Task: estimate the DFT-PBEsol result for a copper-on-cobalt substitution in CoNiSi4 (Pmmn, orthorhombic) (on 1 of 4 sublattice sites).
Answer: unit-cell parameter a 3.794 Å, length of lattice vector b 5.370 Å, cell length c 7.585 Å, average bond length at the dopant site (8 nearest neighbors) 2.372 Å and volume change per atom 1.812 %

Q: What does DFT-PBEsol give for a neutral In interstitial in ScInAlAs3 (P3m1) (24-atom cell, from the pure elements)?
A: The defect formation enthalpy ΔH_f is 1.3 eV.

Q: What does DFT-PBEsol give for CoFe (Cmme, orthorhombic)?
A: The magnetic moment is 2.1 μ_B/atom.
When CoFe (Pm-3m) is measured, the saturation moment per atom is 2.42 μB (ordered alloy).

Task: estimate the HSE06@PBE result for the (001) surface of F3MgNa (Pnma, orthorhombic) (d_slab = 10.7 Å).
Answer: ionization potential (IP) 9.8 eV